First-principles data

C22H16O2 (Pc) was studied in r²SCAN+rVV10 shifted to the HSE06 gap, where its static refractive index n(0) equals 1.89, its ion-clamped dielectric constant equals 3.59, its optical constant n at 589 nm equals 1.99, its double refraction at long wavelengths equals 0.430, its birefringence at a wavelength of 589 nm equals 0.534 and its Abbe number equals 10.